Simulation summary

r2SCAN with spin–orbit coupling predicts that negative charge carriers (e⁻) in B2 LiAg (remark: The undoped crystal's own electrons and holes change the coefficient by 10 μV/K or more up to 10²¹ per cm³ at 300 K, up to 10²¹ at 600 K and up to 10²¹ at 900 K, and the second set's often at heavier doping and lower temperature too. Those values hang on the overlap, and on giving electrons and holes the same relaxation time. r2SCAN can close a real gap. HSE06 gives these bands no gap) has a Seebeck coefficient S at room temperature and doping concentration 1e+18 cm⁻³ of -3 μV/K, a Seebeck coefficient S at room temperature and doping concentration 1e+19 cm⁻³ of -3 μV/K, a Seebeck coefficient S at room temperature and doping concentration 1e+20 cm⁻³ of -3 μV/K and a Seebeck coefficient S at room temperature and doping concentration 1e+21 cm⁻³ of -3 μV/K.
HSE06 with spin–orbit coupling gives NiAs-type MgTe a 600 K intrinsic carrier concentration of 2.3e+14 cm^-3 and a 900 K intrinsic carrier concentration of 2.5e+16 cm^-3.
DFT (r2SCAN) predicts that Cu2AlBS4 (space group I-4) has a slope of the VB edge energy vs. temperature at room temperature in a fixed cell of 0.00 meV/K, a fixed-lattice zero-point renormalisation of the valence band edge of 34 meV and a fixed-lattice ΔE_VBM(300 K) of 27 meV.
r2SCAN with spin–orbit coupling gives negative charge carriers (e⁻) in Sr2SnSeS3 (space group #40) a largest ratio of power factor to scattering time at room temperature with a thermopower of at least 100 μV/K in magnitude of 2.5 ×10¹⁰ W/(m K² s).
DFT (r2SCAN) predicts that Ho3Tl5 (space group #63) has a d_NN(Ho–Tl) of 3.07 Å.
r2SCAN+rVV10 gives Cd2Ge2As3P (space group #5) (temp. 600 K) a size of cubic forces relative to harmonic forces in per cent for classical thermal motion of 26, a 100 × τ_4ph⁻¹/τ_total⁻¹ for heat-carrying modes of 22 and a Wigner coherence term as a percentage of total κ_L of 3.
DFT (r2SCAN) predicts that CaAl12Si4O27 (space group #147) (temp. 300 K) has a κ_L of 9.1 W/mK, a k_L (no isotope scattering) of 9.2 W/mK, a lattice thermal conductivity κ_L for 100 nm grains of 6.3 W/mK, a thermal diffusivity of the lattice of 3.1 mm²/s, a volumetric specific heat at constant volume of 2.92 MJ/(m³ K) and a specific-heat-weighted anharmonic phonon linewidth in percent of frequency of 1.0.
hybrid DFT (HSE06) predicts that Ba3ZnO4 (space group #167) has an optical dielectric constant of 3.73, a real part of the refractive index of 1.93, a Δn of 0.036, a reflectivity below the band gap of 0.101 and a high-frequency polarizability α_∞ of 17.0 Å³ per formula unit.
DFT (r2SCAN) gives Li2Ga2GeS6 (space group Fdd2) (at 300 K) a κ_L of 1.2 W/mK, a k_L (no isotope scattering) of 1.2 W/mK, a lattice thermal conductivity κ_L for 100 nm grains of 1.0 W/mK, a thermal diffusivity of the lattice of 0.73 mm²/s, a volumetric specific heat at constant volume of 1.69 MJ/(m³ K) and a specific-heat-weighted anharmonic phonon linewidth in percent of frequency of 4.8.
r2SCAN+U predicts that La2ZnNiO6 (space group #12) has a static ε_r of 26.
PBEsol with spin–orbit coupling gives Sc3Mg3PdPt2 (space group P-62m) a resistivity ρ at 300 K of 120 μΩ cm.
r2SCAN with spin–orbit coupling gives negative charge carriers (e⁻) in NaPF6 (space group #225) a Seebeck coefficient S at T = 900 K and doping concentration 1e+18 cm⁻³ of -581 μV/K, a Seebeck coefficient S at T = 900 K and doping concentration 1e+19 cm⁻³ of -384 μV/K and a Seebeck coefficient S at T = 900 K and doping concentration 1e+20 cm⁻³ of -195 μV/K.